Computed values

AgNbSe₂ in No. 194 by DFT (r2SCAN) → interband ε2 (0.5 eV) 0.13, interband ε2 (0.75 eV) 7.6, interband ε2 (1 eV) 11, interband ε2 (1.25 eV) 12, interband ε2 (1.5 eV) 12, interband ε2 (2 eV) 7.4
Ge₂Mg₃Ru₃Si in No. 189 by DFT (r2SCAN) → interband ε2 (0.5 eV) 55, interband ε2 (0.75 eV) 29, interband ε2 (1 eV) 17, interband ε2 (1.25 eV) 19, interband ε2 (1.5 eV) 13, interband ε2 (2 eV) 17
AgHg₂InS₄ in No. 8 by r²SCAN+rVV10 → interband ε2 (3 eV) 3.9, interband ε2 (5 eV) 5.4
PtRu₅Sc₆ in No. 65 by DFT (r2SCAN) → interband ε2 (3 eV) 12, interband ε2 (5 eV) 12